* wurtzite AlN (P63mc, No. 186), Ca_Al–Mg_Al pair, charge -1, spin 1/2, about Cs symmetry, nucleus: Al with 4 N at 1.88 to 1.90 Å, 3.22 Å from the atom with the most spin: r2SCAN on HSE06 geometries (remark: the isotropic part lacks core polarization) isotropic ²⁷Al hyperfine coupling a 1.12 MHz, axial ²⁷Al hyperfine coupling b (A∥ = a + 2b) 0.67 MHz
* corundum (Al2O3), Zn_Al–H_i pair, charge -1, spin 1/2, about C3 symmetry, nucleus: Al with 6 O at 1.86 to 1.98 Å, 2.79 Å from the atom with the most spin, mean of 6 alike: hybrid DFT (HSE06) (remark: this charge is never the stable one; the isotropic part lacks core polarization) isotropic ²⁷Al hyperfine coupling a -3.02 MHz, axial ²⁷Al hyperfine coupling b (A∥ = a + 2b) 0.64 MHz